[PBEsol+DMFT] cubic Ti2RuRh (space group Fm-3m, #225), neutral Ti vacancy (V_Ti), 32-atom cell: largest lasting moment of a d shell in the paramagnet = 0.111 μB, largest instantaneous moment of a d shell = 1.567 μB
[PET-OMat-S (machine-learned potential)] CaNi2O5 (space group Pmmn), (100) surface, 3.6 Å film: surface energy = 0.56 J/m2
[PET-OMAD-S (machine-learned potential)] monoclinic NbVW2Si2C6 (space group Cm, #8): elastic Debye temperature = 402.4 K
[SevenNet-0 (machine-learned potential)] tetragonal V2Mo (space group I4/mmm, #139): energy of formation = -0.12 eV/atom
[DFT-PBEsol] MgSc2Hf (space group R-3m), neutral Hf vacancy, 36-atom cell, from the pure elements (remark: doubtful: it relaxed to a cell whose proportions differ from the given one's by over 8%): defect formation energy = 2.18 eV
[N12] trigonal Ta3Nb2V2N7 (space group P3m1, #156), Sn substituting for Nb (Sn_Nb) (site 1 of 2), 12.5% Sn (remark: doubtful): net spin moment of the cell = 0.172 μB, largest spin moment on one atom = 0.016 μB
[HSE06+D3] monoclinic Bi2Sb2STe5 (space group P2/m, #10): mean electron mass = 0.11 m_e
[PET-OMat-S (machine-learned potential)] trigonal Ba2Ca7 (space group P-31m, #162): shear modulus (Hill average) = 5.67 GPa, Young's modulus (Hill average) = 14.95 GPa, elastic constant C11 = 25.83 GPa, elastic constant C12 = 9.17 GPa, elastic constant C13 = 5.64 GPa, elastic constant C33 = 30.32 GPa
[optB88-vdW] Pd3CuAgSb (space group Pm): density of states within about 0.4 eV of the Fermi level = 0.368 states/eV per atom
[DFT-r2SCAN] Zr4Zn2S (space group C2/m), (100) surface, 8.9 Å film: density of states within about 0.2 eV of the Fermi level = 1.040 states/eV per atom
[DFT-HSE06] triclinic La6Ge3I5 (space group P-1, #2), Te substituting for I (Te_I) (site 2 of 3), 1 in 10: density of states within about 0.4 eV of the Fermi level = 0.155 states/eV per atom
[DFT-HSE06] hexagonal LaHfGe3 (space group P63/mmc, #194): computed band gap = 0.00 eV
[DFT-PBEsol] rhombohedral Y4Ag2InGa (space group R-3m, #166), (11-20) slab, 12.8 Å film: surface energy = 1.11 J/m2
[DFT-r2SCAN] PtGeTe (space group P213), neutral Ge vacancy, 24-atom cell, from the pure elements: defect formation energy = 2.38 eV
[vdW-DF3-opt1] orthorhombic Zn2GaNO2 (space group Cmc21, #36): mean electron mass = 0.15 m_e
[DFT-r2SCAN] orthorhombic stannic oxide (space group Pnma, #62), (001) slab, 11.3 Å film: surface energy = 0.85 J/m2
[DFT-r2SCAN] tetragonal Hf2Au2In (space group P42/mnm, #136): energy of formation = -0.52 eV/atom
[r2SCAN+SOC] L12 VIr3, W substituting for vanadium (W_V), 1 in 8: density of states within about 0.4 eV of the Fermi level = 0.616 states/eV per atom
[DFT-HSE06] Y2NiZn (space group Fm-3m), (110) surface, 9.7 Å film: work function = 3.37 eV
[DFT (LDA)] trigonal ScInAl6N8 (space group P3m1, #156): computed widest gap near the Fermi level = 1.587 eV, computed gap between filled and empty levels = 1.587 eV
[DFT-PBEsol] La4Se3S (space group Pm-3m): energy of formation = -2.07 eV/atom
[DFT-PBEsol] AuCu3-type USn3, (111) slab, 10.5 Å film (remark: not the ground state; doubtful): work function = 3.99 eV
[DFT-r2SCAN] orthorhombic Fe5Zn (space group Cmmm, #65): net moment = 2.10 μB/atom
[PET-OMat-S (machine-learned potential)] trigonal CdBiSb (space group P3m1, #156), (11-20) slab, 6.4 Å film: surface energy = 0.27 J/m2